With HSE06, we obtain for tetragonal ScCs<sub>2</sub>I<sub>5</sub> (space group P4/mmm) (+1.5% strain applied along the [001] axis) (remark: doubtful) a m<sub>e</sub>* of 2.44 m_0.

With PBEsol, we obtain for cubic AlCo<sub>2</sub>Ge (space group Fm-3m) a net magnetic moment μ of 0.29 μB/atom.